First-principles data

Q: What does DFT (PBEsol) give for the (110) surface of MoPtPdNi (space group P4mm) (5.7 Å film)?
A: The electronic density of states near the Fermi level (within about 0.2 eV) is 1.033 states/eV per atom.

Task: estimate the hybrid DFT (HSE06) result for the (100) surface plane of CaRhNiSi<sub>2</sub> (space group I-4m2) (4.0 Å thick layer).
Answer: electronic density of states near the Fermi level (within about 0.2 eV) 0.390 states/eV per atom

Task: estimate the r2SCAN+SOC result for the (100) surface plane of SrScHfPt<sub>2</sub> (space group I-4m2) (4.5 Å thick layer).
Answer: electronic density of states near the Fermi level (within about 0.2 eV) 0.969 states/eV per atom

Q: What does DFT (LDA) give for CoIn<sub>2</sub> (space group I4/mcm)?
A: The electronic density of states near the Fermi level (within about 0.2 eV) is 0.740 states/eV per atom.

Task: estimate the mTASK result for the (110) surface plane of AgIn<sub>4</sub> (space group I4/m) (9.8 Å thick layer) (remark: doubtful: the k-mesh, or the interpolation on it, may be too coarse).
Answer: electronic density of states near the Fermi level (within about 0.2 eV) 0.381 states/eV per atom

Q: What does DFT (r2SCAN) give for Hf<sub>2</sub>TaRu (space group P4/mmm)?
A: The electronic density of states near the Fermi level (within about 0.2 eV) is 0.847 states/eV per atom and the Fermi velocity averaged over the Fermi surface is 4.489 10⁵ m/s.

Q: What does r2SCAN+rVV10 give for the (001) surface plane of V<sub>4</sub>Al<sub>5</sub> (space group I4/mmm) (5.3 Å thick layer)?
A: The electronic density of states near the Fermi level (within about 0.2 eV) is 0.902 states/eV per atom.

Q: What does SOGGA give for the (110) surface plane of Rh<sub>2</sub>PdZn<sub>3</sub> (space group P4/mmm) (8.4 Å thick layer) (remark: doubtful)?
A: The electronic density of states near the Fermi level (within about 0.2 eV) is 0.572 states/eV per atom.

Task: estimate the HSE12s result for the (001) surface plane of YRe<sub>4</sub>Si<sub>2</sub> (space group P4<sub>2</sub>/mnm) (8.2 Å thick layer).
Answer: electronic density of states near the Fermi level (within about 0.2 eV) 0.455 states/eV per atom

Q: What does DFT (LDA) give for the (100) surface plane of FeSb<sub>2</sub>O<sub>6</sub> (space group P4<sub>2</sub>/mnm) (4.7 Å thick layer)?
A: The electronic density of states near the Fermi level (within about 0.2 eV) is 0.205 states/eV per atom, the spin polarization near the Fermi level is -55.95 % and the maximum spin magnetic moment on a single atom is 3.641 μ_B.

Q: What does hybrid DFT (HSE06) give for the (11-20) surface plane of Cr<sub>3</sub>N (space group P6<sub>3</sub>22) (11.5 Å thick layer)?
A: The electronic density of states near the Fermi level (within about 0.2 eV) is 0.496 states/eV per atom.

Task: estimate the HISS result for the (110) surface plane of Pd<sub>2</sub>GeSi (space group P4mm) (9.6 Å thick layer).
Answer: electronic density of states near the Fermi level (within about 0.2 eV) 0.172 states/eV per atom

Q: What does HSE12s give for the (100) surface plane of Sr<sub>2</sub>Pd<sub>4</sub>As<sub>3</sub> (space group I-4m2) (8.5 Å thick layer) (remark: doubtful)?
A: The electronic density of states near the Fermi level (within about 0.2 eV) is 0.375 states/eV per atom.

Task: estimate the HSEsol result for the (110) surface plane of La<sub>4</sub>AgIn (space group P4/mmm) (5.5 Å thick layer).
Answer: electronic density of states near the Fermi level (within about 0.2 eV) 0.813 states/eV per atom

Task: estimate the HISS result for the (110) surface of Mg3Gd2Ni2 (space group Cmmm) (11.4 Å film).
Answer: electronic density of states near the Fermi level (within about 0.2 eV) 0.465 states/eV per atom, spin polarization near the Fermi level 14.05 % and maximum spin magnetic moment on a single atom 7.205 μ_B

Q: What does hybrid DFT (HSE06) give for the (11-20) surface plane of HfTa<sub>2</sub>NbC<sub>4</sub> (space group R3m) (4.8 Å thick layer)?
A: The electronic density of states near the Fermi level (within about 0.2 eV) is 0.327 states/eV per atom.